{"formula": "NH3 adsorbed on Sc/Si-terminated ScSi(010) (axes c < a < b)", "xc": "rev-vdW-DF2", "shortest interfacial N–Sc bond, adsorbate N to surface Sc [Å]": 2.34, "maximum N-H bond length within the adsorbate [Å]": 1.03}
{"formula": "ordered Mg0.5Zn0.5O", "sg": "Pmc21, no. 26", "case": "tungsten substitutional on zinc, an ordered alloy", "xc": "hybrid DFT (HSE06)", "W–O nearest-neighbour bond length for charge +4 [Å]": 1.81, "displacement of W from the lattice site in charge state +4 [Å]": 0.25, "W–O nearest-neighbour bond length for charge +3 [Å]": 1.84, "displacement of W from the lattice site in charge state +3 [Å]": 0.31, "W–O nearest-neighbour bond length for charge +2 [Å]": 1.93, "displacement of W from the lattice site in charge state +2 [Å]": 0.33}
{"formula": "monoclinic HfO2(-111) bearing 2.3 terminal OH, 2.3 bridging OH and 2.3 H2O per nm² (hydroxylated)", "case": "reaction O-H* + Hf(NEtMe)4 → O-Hf(NEtMe)3* + HNEtMe (first ligand exchange), 1.31 nm² cell", "xc": "r²SCAN+rVV10", "remark": "charges from the smooth valence density", "Bader atomic charge on the reacting H centre at the saddle point [e]": 0.60, "Bader atomic charge on the reacting Hf centre at the saddle point [e]": 2.43, "Bader atomic charge on the reacting N centre at the saddle point [e]": -1.27}
{"formula": "aqueous-phase [Cr(NH2OH)(OH)(H2O)4]2+", "case": "octahedral, quartet, ligand bound by 1 O on N, protonated at amine N; ligand, in any protonation state: hydroxylamine", "xc": "B3LYP-D4/C-PCM with no outer waters", "highest ν_harm [cm^-1]": 3807}
{"formula": "bare Rh(111) slab", "case": "surface Rh atom (bonded to 9 Rh, and to C and Co of the adsorbate; 0.2 Å above the adsorbate-free surface's top heavy atom; one of 2 alike) beside intact adsorbed CoCp2, coverage 1.01 per nm²", "xc": "RPBE ΔSCF on r²SCAN+rVV10 geometries", "remark": "its lab check passed, but had no case like this; partly dissociated, with a bond stretched by over 18%; includes a rearrangement of the slab", "BE(Rh 3d5/2) relative to the Fermi edge with single-line experimental calibration [eV]": 307.03, "E_B(Rh 3d5/2) − E_B(substrate Rh 3d5/2) [eV]": -0.19}
{"formula": "C", "sg": "Fd-3m", "case": "W on C's site, net spin 1 μB at charge -1 and 0 μB at charge -2, in a metastable form at charge -1", "xc": "hybrid DFT (HSE06)", "mass-weighted lattice relaxation ΔQ between the -1 and -2 charge states [amu^½ Å]": 1.60, "largest atom displacement on changing charge state, -1/-2 [Å]": 0.11}
{"formula": "BPSG dielectric containing three boron and two phosphorus atoms per 14 silicon atoms (represented by Si28B6P4O75)", "case": "reaction P=O + H2 → P(H)-OH of one molecule with one P=O bond, at one 1.46 Å bond picked for a low transition state, with the attacked P bonded to O at 1.46, O at 1.55, O at 1.57 and O at 1.57 Å, and the double bond's O to 1 P", "xc": "transition-state theory on r²SCAN+rVV10", "remark": "not checked against measurements; the glass is a bond-switching model; the highest of 2 saddles; rough, as the saddle's unstable mode wasn't resolved; a higher saddle may lie on the way; no tunnelling or back reaction", "log10 of the pre-exponential factor in s⁻¹ at 900 °C, including the zero-point contribution": 11.0}
{"formula": "glassy Hf2Si2O5N2", "case": "reaction Si-O + NH3 → Si-NH2 + H-O of one molecule with one Si-O bond, at one 1.61 Å bond picked for a low product, with the attacked Si bonded to 3 O and 1 N, and the leaving O to 1 Si and 1 Hf at an angle of 97° to the bond", "xc": "rev-vdW-DF2 on r²SCAN+rVV10 geometries", "remark": "the same calculation in r2SCAN+rVV10 missed its lab check on reaction energies; a learned potential made the glass; other bonds change too; the search is unsure in glasses with a metal", "net reaction energy E_rxn (reference: molecule in vacuum and empty glass matrix, negative values favorable) [eV]": -0.19}
{"formula": "single Sn-for-Si substitution 2.3 Å deep in the Mo/Si-terminated (110) slab of tetragonal MoSi2", "xc": "rev-vdW-DF2", "height of the tin atom over the uppermost atoms of the pristine surface [Å]": -2.20, "Sn offset from the lattice site [Å]": 0.08, "nearest-neighbor Sn–Mo distance [Å]": 2.66, "nearest-neighbor Sn–Si distance [Å]": 2.67, "atoms-in-molecules (AIM) charge of tin [e]": 0.20, "maximum host-atom displacement Δr_max [Å]": 0.24}
{"formula": "the reaction RuF5* → RuF4* + F* on Ru(0001) precovered with 11.8 F per nm²", "case": "1.02 nm² cell", "xc": "rev-vdW-DF2", "remark": "this method missed its lab check on clean surfaces' barriers; an adsorbed state may be short-lived; the barrier may be too high, as the path starts above the reactants' lowest state", "transition-state energy relative to the adsorbed reactant [eV]": 0.98}
{"formula": "NbC", "sg": "Fm-3m, no. 225", "case": "titanium at an interstitial site", "xc": "PBEsol on r²SCAN geometries", "remark": "not checked against measurements; the ideal crystal is unstable in this method", "Ti defect formation energy (reference: elemental bulk Ti) [eV]": 7.61}
{"formula": "Si0.5Ge0.5(100)-(2×1):H (one H per dimer atom)", "case": "etch step (*Ge)(*Si)GeH2 + H(g) → (*Si)GeH3 + *Ge• (H• breaking the Ge-Ge back bond; once the site has reacted with 1 H2), at a site with one Ge that starts bonded to H at 1.53, H at 1.54, Si at 2.39 and Ge at 2.43 Å, whose 2.43 Å bond breaks, 1.22 nm² cell", "xc": "r²SCAN+rVV10", "remark": "this method missed its lab check on barriers; for an etchant aimed at that atom, though a free one may go elsewhere; no saddle was found; one random arrangement of the alloy; semilocal DFT tends to lower or remove radicals' barriers", "E_act (measured from the beginning of the reaction pathway) [eV]": 0.00}
{"formula": "α-Al2O3", "sg": "R-3c, no. 167", "case": "vanadium substitutional on aluminum, charge 0, spin 1, about C3 symmetry, nucleus: V with 6 O at 1.94 to 2.03 Å, part of the defect and with the most spin", "xc": "PBEsol on HSE06 geometries", "spin-up minus spin-down electron count in the atom's Voronoi cell [electrons]": 1.783}
{"formula": "H-terminated Si(110) (apart from the reaction site)", "case": "band of the bend of SiH bonded to three Si (4 modes per cell) beside the reacting site before the step Ge2H6(g) → GeH3* + GeH3* (at two bonded surface atoms (bare Ge and bare Ge)), 1.3 nm² cell", "xc": "rev-vdW-DF2", "intensity-weighted average harmonic wavenumber [cm^-1]": 603}
{"formula": "the reaction SiH3N(CH3)2* → SiH2N(CH3)2* + H* on Si-terminated MnP-type RhSi(011) (axes b < a < c) precovered with 7.6 Cl per nm²", "case": "1.58 nm² cell", "xc": "harmonic transition-state theory on r²SCAN+rVV10//rev-vdW-DF2", "remark": "the same calculation in rev-vdW-DF2 missed its lab check on clean surfaces' barriers; the layer rearranges into a higher form than its reference, and a lower one may exist; may be too fast, as any rise to the separated fragments isn't counted", "log10(k_f/s⁻¹) at 200 °C": 12.6, "log10(k_f/s⁻¹) at 300 °C": 12.7, "log10(k_f/s⁻¹) at 400 °C": 12.8, "log₁₀ of the reaction probability per gas-surface collision at 300 °C, without blocking by the layer": 0.0}
{"formula": "Zr substituting for Ru at the Σ3 (111)[1-10] symmetric tilt grain boundary in RuAl with the CsCl structure", "case": "one solute atom per 0.62 nm²", "xc": "RPBE", "remark": "not checked against measurements; the fracture surfaces are metastable", "Rice-Wang change in cleavage work per impurity atom (negative when embrittling), impurity at its minimum-energy site on either cleaved surface [eV]": -1.47}
{"formula": "homogeneous gas-phase protolytic reaction between W(NH2)Cl4 and NH3 producing W(NH2)2Cl3 and HCl", "xc": "ωB97X-D3(BJ)", "length of the reacting W–Cl bond in the first reactant [Å]": 2.25, "first-reactant Mayer bond order for the W–Cl bond that undergoes reaction": 1.15, "q_Hirshfeld(W) in the first reactant [e]": 0.55, "reacting H-N bond distance in reactant 2 [Å]": 1.01, "H–N Mayer bond order in the second reactant (reacting bond)": 1.00}
{"formula": "gaseous TiI2", "case": "name: titanium diiodide", "xc": "binary-encounter-Bethe (BEB) theory on Hartree-Fock orbitals with an ωB97M-V threshold", "remark": "not checked against measurements", "maximum total electron ionization cross section σ_max [Å²]": 14.2}
{"formula": "GaN(0001), with three Cl for every four top Ga atoms", "case": "one impact of a neutral 35 eV Ar atom, incident along the normal, aimed at a point 0.1 Å from the middle of the widest gap between the top atoms, on a line that passes 0.89 Å from Ga 0.1 Å below the top and 0.96 Å from N 0.7 Å below the top, slab at 0 K, at the moment of the greatest force on the projectile", "xc": "r²SCAN molecular dynamics", "remark": "one trajectory, not a mean", "instantaneous force on the projectile [eV/Å]": 45.4, "separation between the projectile and its nearest Ga neighbour [Å]": 1.54, "signed depth of the projectile from the uppermost host atom (positive downward) [Å]": -0.91, "projectile KE [eV]": 14.05}
{"formula": "RuO4 adsorption on isolated single-layer h-BN without a substrate", "case": "coverage 0.74 per nm², intact", "xc": "ωB97M-V//r²SCAN+rVV10", "remark": "not checked against measurements", "adsorption energy E_ads (negative = exothermic) [eV]": -0.34}
{"formula": "layered hexagonal (held flat) GaN with Ca on 8.33% of the cation sites and Si on 8.33% of the cation sites", "case": "clamped to the wurtzite phase's (0001) plane at 0% biaxial strain, one quasi-random Ga40Ca4Si4N48 cell", "xc": "DFT (r2SCAN)", "remark": "not checked against measurements", "energy above the wurtzite film [meV per formula unit]": 540.5}
{"formula": "α-cristobalite SiO2(101) with 4.9 single silanols per nm²", "case": "band of the rock of CH3 bonded to C (the lower in wavenumber of 2 such; 2 modes per cell) at the reacting site after the step O-H* + Hf(MeCp)2Me(OMe) → O-Hf(MeCp)2Me* + MeOH, 1.6 nm² cell", "xc": "DFT (PBEsol)", "remark": "such values missed their lab check in r2SCAN+rVV10; the product may have lower forms", "intensity-weighted average harmonic wavenumber [cm^-1]": 949}
{"formula": "2H-WSe2", "sg": "P63/mmc, no. 194", "case": "pair made of a niobium substitutional on tungsten and an oxygen substitutional on selenium, 2H polytype, at the measured lattice, charge -1, atom: W with 1 O at 2.06 Å and 5 Se at 2.52 to 2.54 Å, 2.1 Å from the defect", "xc": "r²SCAN ΔSCF", "remark": "such values missed their lab check, which had only other elements", "W 4f XPS chemical shift relative to the defect-free host [eV]": -0.16, "initial-state W 4f binding-energy shift with respect to the pristine crystal [eV]": -0.16, "final-state term of the W 4f CLS (referenced to the defect-free bulk) [eV]": 0.00}
{"formula": "In-Ga-Zn oxide (amorphous, 2:1:1 metal atomic ratio)", "case": "O atom (of a hydroxyl; neighbours Ga at 1.87 Å (which has 4 O), In at 2.17 Å (6 O); H at 0.983 Å; 0.98 Å from the defect) at interstitial H (charge +1; as a hydroxyl; nearest metals Ga at 2.3 Å, In at 2.6 Å, In at 2.8 Å, Ga at 3.1 Å and In at 3.2 Å)", "xc": "DFT (r2SCAN)", "remark": "not checked against measurements; a learned potential made the glass; includes a lasting rearrangement of the glass; without the cell's charged background, about 0.2 eV higher per unit of positive charge; with the core hole its sign may differ", "initial-state chemical shift of the O 1s binding energy from its mean in the defect-free film [eV]": 0.75, "initial-state ΔBE(O 1s) vs. the same atom without the defect [eV]": 1.54}